Simulation summary

crystal  symmetry  case  functional  remark  result
NiAgCu₄Al₂  R3m  -  OFR2  -  density of states within about 0.4 eV of the Fermi level 0.303 states/eV per atom
GaGeSb  R-3m  -  HSE06  doubtful: it includes the strain energy of another functional's geometry  energy of formation -0.07 eV/atom
La₃Y₂LuO₉  P3m1  N_{O} defect (next to 2 La, 1 Lu and 1 Y), 3.7% N doping  r²SCAN+D3(BJ)-ATM  -  net spin moment of the cell 1 μB; largest spin moment on one atom 0.753 μB
MgHf₂Zr(110) slab  P4mm  4.4-Å-thick slab  r2SCAN  -  work function 3.68 eV